First-principles data

optB88-vdW//rev-vdW-DF2 run on reaction MoH2Cp2(g) + 4 SiCl4(g) + 4 H2(g) → MoSi2(s) + 2 cyclo[CH(SiCl3)CHCHCHCH](g) + 10 HCl(g) (remark: this method missed its lab check, putting depositions too far uphill) finished: electronic energy change of the reaction, ΔE = 6.51 eV, free energy change of the reaction at 200 °C, 1 bar of each gas = 4.03 eV, free energy change of the reaction at 300 °C, 1 bar of each gas = 3.52 eV, free energy change of the reaction at 400 °C, 1 bar of each gas = 3.00 eV
HISS run on oxygen vacancy near the GeO₂/Ge(001) interface, 0.4 Å into the amorphous GeO₂ from interface 1, site bonded to 2 Ge, EF at the VBM of Ge, vs. O₂ molecules (remark: one site in one model; not checked against measurements) finished: formation energy of the +1 charge state = 3.83 eV, formation energy of the 0 charge state = 3.63 eV, formation energy of the -1 charge state = 5.02 eV, formation energy of the -2 charge state = 5.72 eV
DD-r2SCAN run on C-type scandium sesquioxide, substitutional nitrogen impurity at the oxygen site next to a substitutional magnesium impurity at the scandium site, most favourable atomic arrangement for each defect charge (remark: the supercell may bias an open shell's anisotropy; not checked against measurements) finished: lowest (most negative or least positive) strain derivative of the formation energy among defect orientations, (001) biaxial tension, charge state +1, Fermi level at the valence band maximum = -60 meV/%, upper bound over defect orientations of the formation energy change per unit tensile biaxial strain in the (001) plane, charge +1, Fermi level at VBM = 71 meV/%, lowest slope of formation energy vs. tensile strain among defect orientations, uniaxial stress along [110], charge +1, Fermi level at the valence band maximum = -34 meV/%, strain coefficient of the formation energy (tension positive) for uniaxial loading along [110] with free lateral relaxation, most positive over orientations, charge +1, Fermi level at EV = 84 meV/%
DD-PBE0 + transition-state theory with r2SCAN prefactors run on interstitial H₂ molecule in 3:2:1 amorphous In-Ga-Zn oxide (ratio In:Ga:Zn), averaged over sites neighbouring voids (remark: a learned potential made the glass; not checked against measurements) finished: log10 of the lowest-barrier hop's rate per second, charge 0, H₂ moving to another site, at 100 °C = -0.6, log10 of the lowest-barrier hop's rate per second, charge 0, H₂ moving to another site, at 250 °C = 3.2, log10 of the lowest-barrier hop's rate per second, charge 0, H₂ moving to another site, at 400 °C = 5.2